DFT results

derived from our DFT code (r2SCAN) and from the RPA on formation and cohesion (on r2SCAN's orbitals) gives beta-NaFeO2-type lithium gallium sulfide a RPA correction to the DFT formation energy of -0.04 eV per atom.
derived from VASP (r2SCAN) and from the RPA on formation and cohesion (on r2SCAN's orbitals) predicts that Hf2Be3 (space group Cmcm) has a RPA correction to the DFT formation energy of 0.04 eV per atom.
derived from our DFT code (r2SCAN) and from the RPA on formation and cohesion (on r2SCAN's orbitals) predicts that Y6MoO12 (space group R-3) has a RPA correction to the DFT formation energy of 0.009 eV per atom.
derived from VASP (r2SCAN) and from the RPA on formation and cohesion (on r2SCAN's orbitals) predicts that La2Ni (space group Pnma) has a RPA correction to the DFT formation energy of 0.091 eV per atom.
derived from our DFT code (r2SCAN) and from the RPA on formation and cohesion (on r2SCAN's orbitals) predicts that α-aluminium phosphate has a RPA correction to the DFT formation energy of -0.01 eV per atom.
derived from VASP (r2SCAN) and from the RPA on formation and cohesion (on r2SCAN's orbitals) gives LaScSi (space group I4/mmm) a RPA correction to the DFT formation energy of 0.069 eV per atom.
derived from VASP (r2SCAN) and from the RPA on formation and cohesion (on r2SCAN's orbitals) predicts that four-layer hexagonal barium ruthenate has a RPA correction to the DFT formation energy of 0.10 eV per atom.
derived from our DFT code (r2SCAN) and from the RPA on formation and cohesion (on r2SCAN's orbitals) gives Y2Ir2Ge (space group Immm) a RPA correction to the DFT formation energy of 0.03 eV per atom.
derived from ABINIT (r2SCAN) and from the RPA on formation and cohesion (on r2SCAN's orbitals) gives V2AlC MAX phase (space group P63/mmc) a RPA correction to the DFT formation energy of 0.034 eV per atom.
derived from our DFT code (r2SCAN) and from the RPA on formation and cohesion (on r2SCAN's orbitals) predicts that Ni2In-type magnesium germanide has a RPA correction to the DFT formation energy of -0.004 eV per atom.
derived from our DFT code (r2SCAN) and from the RPA on formation and cohesion (on r2SCAN's orbitals) gives zinc gallate spinel a RPA correction to the DFT formation energy of -0.068 eV per atom.
derived from VASP (r2SCAN) and from the RPA on formation and cohesion (on r2SCAN's orbitals) gives Sc5Ru4Pb (space group P4/mmm) a RPA correction to the DFT formation energy of 0.07 eV per atom.
derived from VASP (r2SCAN) and from the RPA on formation and cohesion (on r2SCAN's orbitals) gives TaBeGa (space group P63/mmc) a RPA correction to the DFT formation energy of 0.00 eV per atom.